Q: What does SCAN give for a nanosheet of germanium disulphide?
A: The EA is 4.1 eV.

Q: What does HSE06@PBE give for a nanosheet of stannic sulfide?
A: The EA is 5.0 eV.

Task: estimate the r2SCAN result for a sheet of As2Se3 (+1.2% uniaxial strain in its plane, at right angles to a shortest lattice vector).
Answer: EA 4.5 eV

Q: What does PBE give for a nanosheet of MoSSe (+3.6% uniaxial strain along the shortest lattice vector) (remark: doubtful)?
A: The EA is 3.9 eV.

Task: estimate the PBEsol result for a nanosheet of Zr2SSe3.
Answer: EA 5.2 eV

Task: estimate the PBE result for a nanosheet of stannous sulfide.
Answer: EA 3.2 eV

Q: What does PBE give for a nanosheet of TiSn2Se6 (ε = +3% along the shortest lattice translation, zero transverse strain)?
A: The EA is 5.7 eV.

Task: estimate the r2SCAN result for a nanosheet of In2TeSe.
Answer: EA 3.7 eV

Task: estimate the rev-vdW-DF2 result for a nanosheet of SnPtSe4 (both in-plane lattice constants changed by +2.4%).
Answer: EA 4.9 eV

Task: estimate the LDA result for a nanosheet of InSbSeTe2 (remark: doubtful).
Answer: EA 5.1 eV

Q: What does PBE give for a sheet of SiSSe (remark: doubtful)?
A: The EA is 5.3 eV.

Task: estimate the PBE result for a nanosheet of molybdenum(IV) telluride (both in-plane lattice constants changed by +1.2%).
Answer: EA 4.0 eV

Q: What does PBEsol give for a sheet of InSe?
A: The EA is 4.4 eV.

Q: What does rev-vdW-DF2 give for a nanosheet of ZrSnS4 (uniaxially strained in-plane by +2.4%, normal to a shortest lattice vector)?
A: The EA is 6.6 eV.

Task: estimate the PBE result for a nanosheet of Sn2S3Se (remark: doubtful).
Answer: EA 5.4 eV

Q: What does r²SCAN+SOC give for a nanosheet of WMoSe3Te (remark: doubtful)?
A: The EA is 4.1 eV.